Simulation summary

Formula & Space group & System & Functional & Remark & Result \\
\hline
polar orthorhombic (Pca21) Hf$_{0.75}$Zr$_{0.25}$O$_2$ with Mg on 3.12% of the cation sites and compensating vacancies on 1.56% of the O sites & - & unstressed, one Hf$_{23}$Zr$_8$MgO$_{63}$ SQS, uniform polarization inversion, polar → tetragonal → reversed polar & r2SCAN+rVV10 & - & volume per cation site (TS) 33.28 Å³; computed bandgap energy (at the transition state) 4.49 eV \\
Co & P63/mmc & in tension along [0001], other stresses relaxed & DFT-PBEsol & - & lateral strain ε$_{lat}$ parallel to [2-1-10] at 1% axial extension -0.2 %; lateral strain ε$_{lat}$ parallel to [2-1-10] at 2.5% axial extension -0.5 %; lateral strain ε$_{lat}$ parallel to [2-1-10] at 5% axial extension -0.9 %; lateral strain ε$_{lat}$ parallel to [2-1-10] at 7.5% axial extension -1.3 %; lateral strain ε$_{lat}$ parallel to [2-1-10] at 10% axial extension -1.6 % \\
pristine (100) face of MgO & - & ordered monolayer of the thiol C4H10S (R-SH → RS* + H*, R = butyl, H* on a surface anion), packing density 4.55 molecules/nm², 2 per supercell & optB88-vdW on rev-vdW-DF2 geometries & this kind of calculation missed its lab check; such changes were mostly too negative; protons moved, so the layer isn't quite the equation's product & WF shift vs. uncoated substrate (flat-band vacuum-level step) 0.65 eV \\
cation-codoped polar orthorhombic Hf$_{0.5}$Zr$_{0.5}$O$_2$ containing Ge (3.12% of cation sites) and Ti (3.12% of cation sites) & - & stress-free cell, one SQS of composition Hf$_{15}$Zr$_{15}$GeTiO$_{64}$, uniform +P to -P reversal, polar ↔ spacer layers & DFT-PBEsol & not checked against measurements & energy difference between the reversed and initial states at fixed dopant positions -1.1 meV per formula unit; P$_s$ along c (ΔP/2) 49.9 μC/cm² \\